First-principles data

Cs3BP2 (C2/c) / r²SCAN+rVV10 / zz component of the B electric-field-gradient tensor in its principal axis system: -2.90 ×10²¹ V/m² / η_Q(B): 0.01 / abs(C_Q) for B: 2.84 MHz / highest B NQR frequency: 1.42 MHz / zz component of the P electric-field-gradient tensor in its principal axis system: -2.32 ×10²¹ V/m² / η_Q(P): 0.32
Ti5VZn2 (I4/mmm) / r2SCAN meta-GGA / zz component of the V electric-field-gradient tensor in its principal axis system: -4.97 ×10²¹ V/m² / η_Q(V): 0.00 / abs(C_Q) for V: 6.25 MHz / highest V NQR frequency: 1.34 MHz / zz component of the Zn electric-field-gradient tensor in its principal axis system: -5.42 ×10²¹ V/m² / η_Q(Zn): 0.00